DFT results

[r²SCAN] Ca3PtGa3Sn2 [P31m], In substituting for Sn, 1 in 6: DOS within ~0.4 eV of E_F = 0.386 states/eV per atom
[HSE] K3Ag2F7 [Ccce, no. 68], Zn incorporated on the Ag sublattice (Zn_Ag), 1 out of 4: DOS within ~0.4 eV of E_F = 0.162 states/eV per atom
[WC] YbBi2O4I [P4/mmm, no. 123], neutral vacant Bi site (Va_Bi), calculated in a cell of 32 atoms: DOS within ~0.4 eV of E_F = 1.749 states/eV per atom
[r2SCAN+rVV10] Fe2O3 (ferric oxide) [R-3c, no. 167], Te incorporated on the Fe sublattice (Te_Fe), 1 out of 16: DOS within ~0.4 eV of E_F = 0.341 states/eV per atom, degree of spin polarisation around E_F = -96.68 %, M_tot per cell = 72 Bohr magnetons, maximum local spin moment = 4.029 Bohr magnetons
[r2SCAN+rVV10] TaV2Mn3 [P4/mmm], neutral Mn vacancy (next to 6 Mn, 4 Ta and 4 V), 24-atom cell: DOS within ~0.4 eV of E_F = 0.446 states/eV per atom
[r2SCAN+rVV10] CsRu2As2 [I4/mmm]: DOS within ~0.4 eV of E_F = 0.706 states/eV per atom
[OFR2] Sc2HfInC [P4/mmm, no. 123]: DOS within ~0.4 eV of E_F = 0.407 states/eV per atom
[r²SCAN] HfZr2MoN4 [P3m1, no. 156], neutral N self-interstitial (N_i), calculated in a cell of 32 atoms: DOS within ~0.4 eV of E_F = 0.331 states/eV per atom
[MS0] Ca2Pd3Si [R-3m, no. 166], neutral vacant Pd site (Va_Pd), calculated in a cell of 24 atoms: DOS within ~0.4 eV of E_F = 0.345 states/eV per atom
[GGA-PBEsol] Ba2AuAg3Sn4 [C222, no. 21], K incorporated on the Ba sublattice (K_Ba), 1 out of 6: DOS within ~0.4 eV of E_F = 0.465 states/eV per atom
[SOGGA] ScGaAl [P-6m2, no. 187], Ta incorporated on the Sc sublattice (Ta_Sc), 1 out of 12: DOS within ~0.4 eV of E_F = 0.358 states/eV per atom
[PBEsol+SOC] MgTiCu4 [P4/mmm, no. 123], neutral vacant Cu site (Va_Cu) (14-fold site), calculated in a cell of 24 atoms: DOS within ~0.4 eV of E_F = 0.609 states/eV per atom, maximum local spin moment = 0.354 Bohr magnetons, maximum absolute local orbital moment = 0.004 Bohr magnetons
[DFT-LDA] Mg4IrRh3 [R-3m, no. 166], Cd incorporated on the Mg sublattice (Cd_Mg) (next to 3 Ir and 5 Rh), 1 out of 16: DOS within ~0.4 eV of E_F = 0.837 states/eV per atom
[AM05] MgAg14Al [Amm2, no. 38], neutral interstitial H atom (H_i), calculated in a cell of 32 atoms: DOS within ~0.4 eV of E_F = 0.287 states/eV per atom
[HISS] HfTa2N [P4/nmm, no. 129]: DOS within ~0.4 eV of E_F = 0.420 states/eV per atom
[optPBE-vdW] Ru7Co5 [P3m1, no. 156], Fe incorporated on the Ru sublattice (Fe_Ru) (site 5 of 7), Fe doping level: 14.3% (remark: not the ground state): DOS within ~0.4 eV of E_F = 1.240 states/eV per atom, degree of spin polarisation around E_F = -12.64 %, M_tot per cell = 8.403 Bohr magnetons, maximum local spin moment = 2.060 Bohr magnetons
[HISS] Si2GeSn [R-3m, no. 166], B incorporated on the Si sublattice (B_Si) (next to 3 Ge and 1 Sn), 1 out of 16: DOS within ~0.4 eV of E_F = 0.089 states/eV per atom
[r2SCAN+rVV10] Ba2Mg4Sn3Ge [P-4m2, no. 115], neutral vacant Sn site (Va_Sn) (4-fold site), calculated in a cell of 30 atoms: DOS within ~0.4 eV of E_F = 0.261 states/eV per atom
[HSE] Ta3AlC2 MAX phase, Hf incorporated on the Ta sublattice (Hf_Ta) (3-fold site), 1 out of 24: DOS within ~0.4 eV of E_F = 0.183 states/eV per atom
[GGA-PBEsol] SrPd4Si [Pmma, no. 51], Ba incorporated on the Sr sublattice (Ba_Sr), 1 out of 4: DOS within ~0.4 eV of E_F = 0.340 states/eV per atom
[r²SCAN] Mg2ScGe [P4/mmm, no. 123], neutral vacant Sc site (Va_Sc), calculated in a cell of 32 atoms: DOS within ~0.4 eV of E_F = 0.304 states/eV per atom
[rev-vdW-DF2] TaSn2S2Se4 [P3m1]: DOS within ~0.4 eV of E_F = 0.298 states/eV per atom
[rSCAN] A7 antimony (remark: doubtful): DOS within ~0.4 eV of E_F = 0.130 states/eV per atom
[TM] TaIrSi [Pnma, no. 62]: DOS within ~0.4 eV of E_F = 0.306 states/eV per atom